DFT results

Formula & Case & Functional & Remark & Result \\
\hline
dissociation of adsorbed RuCl(CO) into adsorbed RuCl and adsorbed CO on the Ru/Si-terminated (110) surface of CsCl-type RuSi & - & harmonic transition-state theory on rev-vdW-DF2 & this method missed its lab check on barriers & log10 of the forward rate constant in s⁻¹ at 200 °C 4.0; log10 of the forward rate constant in s⁻¹ at 300 °C 5.4; log10 of the forward rate constant in s⁻¹ at 400 °C 6.4; log10 of the reverse reaction rate per site in s⁻¹ at unit coverages and 300 °C 7.3 \\
clean (0001)-oriented α-Al₂O₃ surface & Cl atom (bonded to Al of the surface) of reacted Si2Cl6 (split into Cl5Si2 (on Al and O) and Cl (on Al)), at a coverage of 0.73/nm² & HSE06 ΔSCF on r2SCAN+rVV10 geometries & its lab check passed, but had no case like this; other products may be lower & chlorine 2p3/2 ionisation energy referred to the adsorbate-free surface's vacuum level after calibration against a single measured line 203.59 eV \\